When an O atom (bonded to 1 In, 1 Ga and 1 Zn; 3.06 Å from the defect) at an O vacancy holding one H (charge +1; as H on metal; the missing O was bonded to 2 In and 2 Zn; nearest metals In at 2.0 Å, Zn at 2.2 Å, In at 2.2 Å, Zn at 2.3 Å and Ga at 3.4 Å) in InGaZnO4 in a low-density amorphous state at 5.24 g/cm³ is calculated with LAK on r²SCAN geometries (remark: such values missed their lab check; a learned potential made the glass), the quadrupole coupling C_Q of ¹⁷O is 4.30 MHz.